Computed values

ordered Hf0.5Zr0.5TaO4 (Pm) by MACE-MPA-0 (machine-learned potential) (remark: without LO-TO splitting) -> top zone-centre optical mode 583 cm-1